GGA-PBEsol predicts that a-Mo45Si30C25 (melt-quench model) (remark: some light atoms bonded to each other; a learned potential made the glass) has a density of states at the Fermi level of 0.48 states/(eV atom). r2SCAN on PBEsol geometries predicts that randomly distributed Ru_Al substitutional defects in aluminium (Fm-3m) (concentration of 2.9 per 100 host sites) has a density of states at the Fermi level of 0.36 states/(eV atom).